Simulation summary

Formula & Case & Method & Remark & min. d(O–Al), adsorbate O to surface Al [Å] & min. d(C–O), adsorbate C to surface O [Å] \\
\hline
acetylacetone (enol) adsorbed on bare amorphous Al2O3 & intact molecule, surface coverage 0.90 nm^-2 & r2SCAN+rVV10 & one small patch, and a learned potential made the glass; at best metastable, as a reacted form is lower in r2SCAN+rVV10 & 1.75 & 1.43 \\